DFT results

| formula | case | functional | remark | ΔE_seg (reference: solute at its most stable site in bulk Mo, negative = favourable) [eV] |
|---|---|---|---|---|
| asymmetric coincidence-site-lattice boundary Σ23 (5 -14 3)/(-5 -13 6) in bcc Mo, misoriented by 40.5°, with interstitial O | MLIP stability rank 36/86 (rank 1 most stable), solute coverage 0.66 atoms/nm² | DFT (PBEsol) | not checked against measurements | -1.70 |